Computed values

compound, symmetry, system, functional, remark, electron effective mass m* [m_0]
Ba₃B₆SnGeO₁₆, P1, -, PBEsol, -, 0.76
GaTeCl, Pnnm, "ultrathin sheet, N = 3 layers", r2SCAN+D3(BJ), -, 0.31
ordered MoSe₁.₄Te₀.₆, Cm, -, PBE+D3(BJ), doubtful, 0.54
Al2ScGaN4, Cm, -, PBEsol, -, 0.51
HfZnO₃, R3c, -, PW91, -, 0.40
GaB₅Sb₂As₄, Cm, -, PBE, -, 0.39
ordered Mg₀.₅Zn₀.₅Sc₂O₄, F4̄3m, -, PBEsol, -, 0.55
ScSnGeSbSe3S2, P3m1, -, rVV10, -, 0.57
GaAl4P4As, R3m, -, PBEsol, -, 0.33
CdI2-type HfS₂, -, "ultrathin sheet, 1L", LDA, -, 0.39
ZnCs₂S₂O₆, R3̄m, -, PBE, doubtful: it relaxed to a cell whose proportions differ from the given one's by over 8%, 0.53
AlInO₃, C2/m, -, PBE+D3(BJ), -, 0.28
SrCdSbF, P4/nmm, -, PBE+D3(BJ), -, 0.20
alpha-MoTe₂, -, "ultrathin sheet, N = 2 layers", rev-vdW-DF2, -, 0.54
Al₂BiScO₆, R3, -, PBEsol, -, 0.62
WSSe, R3m, "ultrathin sheet, N = 2 layers", LDA, doubtful, 0.36